Ga₃NiYGe in I4mm was studied in r2SCAN meta-GGA, where its bulk modulus equals 93 GPa. Zr2AlSi2 in Immm was studied in r2SCAN meta-GGA, where its bulk modulus equals 140 GPa. BaClF in Pnma was studied in r2SCAN meta-GGA, where its bulk modulus equals 48 GPa. Experiment gives BaClF (P4/nmm) a bulk modulus of 62 GPa. PbSbTeSeI in R-3m was studied in r2SCAN+rVV10, where its bulk modulus equals 27 GPa. Within r2SCAN+rVV10, Au₁₈Ba₃Cs₂ in R-3m is found to have a bulk modulus of 48 GPa. FeCo₂Si in Cmcm was studied in r2SCAN meta-GGA, where its bulk modulus equals 219 GPa. CsTaW3Se2S6 in P63/mmc was studied in r2SCAN+rVV10, where its bulk modulus equals 40 GPa. Within r2SCAN meta-GGA, Mg3GaN in Pm-3m is found to have a bulk modulus of 81 GPa. Within r2SCAN+rVV10, ZnMg₄O₅ in C2/m is found to have a bulk modulus of 175 GPa. Within r2SCAN meta-GGA, Ru₃Ba₂O₁₀ in C2/m is found to have a bulk modulus of 116 GPa. AlPdF₇ in C222₁ was studied in r2SCAN meta-GGA, where its bulk modulus equals 43 GPa. Re₅NbTa₄ in R-3m was studied in r2SCAN meta-GGA, where its bulk modulus equals 293 GPa. Zn₂Ni in Cmm2 was studied in r2SCAN meta-GGA, where its bulk modulus equals 141 GPa. Within r2SCAN+U, CaMn2(P2O7)2 in P1 is found to have a bulk modulus of 64 GPa. Within GGA-PBEsol, Pr2PdTiO7 in Imma is found to have a bulk modulus of 189 GPa. Ag₇Pt in Fm-3m was studied in r2SCAN meta-GGA, where its bulk modulus equals 121 GPa.